Simulation summary

FeMn (Pm3̄m, #221), (111) face; DFT (r2SCAN); surface energy γ: 2.41 J m-2
ReMo₂WK₂O₁₂ (R3̄m, #166); Ziman's formula (on r2SCAN's electron-phonon coupling, with PBEsol's spin-orbit correction); phonon-limited temperature coefficient of resistivity α (300 K): 0.477 % per K
TiCuO₃ (P1̄, #2), gap: HSE06, wavelength: 193, period: 100, width: 27, height: 150; r2SCAN+U with the gap of HSE06, with independent particles; thin-film refractive index (n) at λ = 193 nm: 2.19; film k at 193 nm: 1.25
sillenite-type Bi₁₂SiO₂₀, (211) face; DFT (r2SCAN); surface energy γ: 0.59 J m-2
Y₅Ge₆ (Cmmm, #65), (131) face; DFT (r2SCAN); surface energy γ: 0.89 J m-2
Pb7Bi4Te11Se2 (P-1), temperature: 300; r2SCAN+rVV10; r2SCAN Boltzmann-transport lattice thermal conductivity κl along the best-conducting direction at room temperature: 0.73 W/mK; κL (avg., isotopically pure, 300 K, r2SCAN-BTE): 0.65 W/mK; fractional four-phonon contribution to the inverse lifetime of heat-carrying phonons at room temperature from Boltzmann transport theory at the r2SCAN level: 8.3 %; r2SCAN BTE mean free path Λ50 at 50% thermal conductivity accumulation at room temperature: 23.7 nm; lattice thermal conductivity along the a axis at room temperature from the Boltzmann transport equation with r2SCAN: 0.68 W/mK; lattice thermal conductivity along the b axis at room temperature (BTE, r2SCAN): 0.64 W/mK
In₄Ba₅Sb₆ (Pmmn, #59); r2SCAN+rVV10; static relative permittivity: 19.0
wurtzite BeS (P63mc), temperature: 300, grain: 20; hybrid DFT (HSE06); maximum directional lattice thermal conductivity κ_lat at room temperature (BTE with HSE06 force constants): 136.37 W/mK; isotropic average of κl at room temperature in the absence of isotopic disorder (HSE06 Boltzmann transport calculation): 143.93 W/mK; Γ_4ph/Γ_total of heat-carrying modes (300 K, BTE, HSE06): 4.8 %; HSE06 BTE mean free path Λ50 at 50% thermal conductivity accumulation at room temperature: 189.1 nm; κL along a at room temperature (HSE06, BTE): 136.37 W/mK; b-axis lattice thermal conductivity at room temperature (HSE06, phonon BTE): 136.37 W/mK